DFT results

We ran LDA on the (100) surface plane of tetragonal ZrMn2Ge2 (space group I4/mmm) (d_slab = 7.5 Å) and found that its total magnetic moment per atom is 1.31 Bohr magnetons per atom.
We ran PBEsol on Na3Li2RuO4 (space group C2) and found that its total magnetic moment per atom is 0.30 Bohr magnetons per atom.
When the (110) surface plane of tetragonal Al2RhFe (space group P4/mmm) (d_slab = 4.1 Å) is calculated with PBEsol, the total magnetic moment per atom is 0.54 Bohr magnetons per atom.
When a slab model of the (001) surface of manganese dioxide (approximately 10 Å thick) is calculated with r2SCAN (remark: not the ground state), the total magnetic moment per atom is 1.00 Bohr magnetons per atom.
When the (110) surface plane of tetragonal AgCoZr4 (space group P4/mmm) (d_slab = 4.5 Å) is calculated with HSE12s (remark: doubtful: the cells may be in different spin or electronic states, so their differences needn't come from the stated change), the total magnetic moment per atom is 0.06 Bohr magnetons per atom.
We ran HSE06 on Mn3Fe3Ni4 (space group P4/mmm) and found that its total magnetic moment per atom is 2.22 Bohr magnetons per atom.
We ran r2SCAN+rVV10 on the (10-10) surface of BaV2CoO8 (space group P-3) (13.4 Å film) and found that its total magnetic moment per atom is 0.08 Bohr magnetons per atom.
When the (11-20) surface of MnCuGa (space group P-6m2) (6.1 Å film) is calculated with AM05, the total magnetic moment per atom is 1.12 Bohr magnetons per atom.
We ran PBEsol on the (001) surface plane of monoclinic CuAg2Co2 (space group C2/m) (d_slab = 5.5 Å) and found that its total magnetic moment per atom is 0.69 Bohr magnetons per atom.
We ran LDA on an ultrathin sheet of monoclinic Sn2VTi2S10 (space group C2/m) (layer count 1) and found that its total magnetic moment per atom is 0.07 Bohr magnetons per atom.
We ran PBEsol on orthorhombic Mn4Sr2Si3Ge (space group Amm2) and found that its total magnetic moment per atom is 0.77 Bohr magnetons per atom.
We ran LDA on the (001) surface plane of monoclinic Ni4Pd3Co2 (space group C2/m) (d_slab = 11.0 Å) and found that its total magnetic moment per atom is 0.85 Bohr magnetons per atom.
When NiMoO4 (space group Cmcm) is calculated with optB88-vdW, the total magnetic moment per atom is 0.33 Bohr magnetons per atom.
We ran r2SCAN on monoclinic Ni5Ge (space group C2/m) and found that its total magnetic moment per atom is 0.30 Bohr magnetons per atom.
We ran PBEsol on the (100) surface plane of orthorhombic MnV2Ti (space group Immm) (d_slab = 4.4 Å) (remark: doubtful) and found that its total magnetic moment per atom is 0.50 Bohr magnetons per atom.
When the (001) surface plane of monoclinic MoGe2O6 (space group C2/c) (d_slab = 7.9 Å) is calculated with r2SCAN, the total magnetic moment per atom is 0.07 Bohr magnetons per atom.